## gaseous IrCp(CO)(PMe3)
PBE0-D3(BJ) results
permanent electric dipole moment: 3.95 D
E<sub>HOMO</sub>: -5.08 eV
calculated H-L gap: 4.71 eV
zero-point vibrational energy (ZPVE): 546.2 kJ mol⁻¹
molar entropy under standard conditions of pressure, 298 K: 509 J/(mol K)
harmonic IR peak position of the most intense band: 2035 1/cm

## Au–Tl pair (neutral atoms, isolated), μ < 0 if Tl is δ−, lowest-energy electronic solution found
scalar-relativistic r2SCAN results
dipole moment at a separation of 1.6 Å: 0.43 D
dipole moment at a separation of 1.8 Å: 0.61 D
dipole moment at a separation of 2 Å: 0.97 D
dipole moment at a separation of 2.2 Å: 1.51 D
dipole moment at a separation of 2.4 Å: 2.22 D

## gaseous Os(PF3)5
PBE0-D3(BJ) results
permanent electric dipole moment: 0.00 D
E<sub>HOMO</sub>: -7.51 eV
calculated H-L gap: 6.70 eV
zero-point vibrational energy (ZPVE): 144.3 kJ mol⁻¹
molar entropy under standard conditions of pressure, 298 K: 704 J/(mol K)
harmonic IR peak position of the most intense band: 933 1/cm

## gaseous HMe-amd, name: N,N'-dimethylacetamidine
ωB97M-V without VV10//ωB97X-D3(BJ) results
permanent electric dipole moment: 2.48 D
mean electronic polarisability at zero frequency: 10.5 Å3

## gaseous TaBr4
PBE0-D3(BJ) results
permanent electric dipole moment: 0.00 D
E<sub>HOMO</sub>: -5.66 eV
calculated H-L gap: 2.41 eV
zero-point vibrational energy (ZPVE): 8.4 kJ mol⁻¹
molar entropy under standard conditions of pressure, 298 K: 417 J/(mol K)
harmonic IR peak position of the most intense band: 284 1/cm

## gaseous WCl
PBE0-D3(BJ) results
permanent electric dipole moment: 3.14 D
E<sub>HOMO</sub>: -5.95 eV
calculated H-L gap: 3.39 eV
zero-point vibrational energy (ZPVE): 2.3 kJ mol⁻¹
molar entropy under standard conditions of pressure, 298 K: 266 J/(mol K)
harmonic IR peak position of the most intense band: 382 1/cm

## gaseous Se(NH2), name: amidoselenium
ωB97M-V without VV10//ωB97X-D3(BJ) results
permanent electric dipole moment: 1.98 D

## gaseous VO(SiH2Cl)Cl2
ωB97X-D3(BJ) results
remark: a species has a lower, rearranged form
magnitude of the dipole moment: 0.56 D

## gaseous Y(SiH3)3
PBE0-D3(BJ) results
permanent electric dipole moment: 3.13 D
E<sub>HOMO</sub>: -6.66 eV
calculated H-L gap: 3.88 eV
zero-point vibrational energy (ZPVE): 178.9 kJ mol⁻¹
molar entropy under standard conditions of pressure, 298 K: 479 J/(mol K)
harmonic IR peak position of the most intense band: 826 1/cm

## gaseous TaCl5(SMe2), name: pentachloro(dimethyl sulfide)tantalum
ωB97M-V without VV10//ωB97X-D3(BJ) results
permanent electric dipole moment: 4.78 D

## gaseous HfClBr, name: bromochlorohafnium
ωB97M-V without VV10//ωB97X-D3(BJ) results
remark: spin-contaminated
permanent electric dipole moment: 0.09 D

## gaseous Zr(MeCp)(OEt)3
PBE0-D3(BJ) results
permanent electric dipole moment: 1.32 D
E<sub>HOMO</sub>: -6.64 eV
calculated H-L gap: 6.41 eV
zero-point vibrational energy (ZPVE): 845.0 kJ mol⁻¹
molar entropy under standard conditions of pressure, 298 K: 638 J/(mol K)
harmonic IR peak position of the most intense band: 1193 1/cm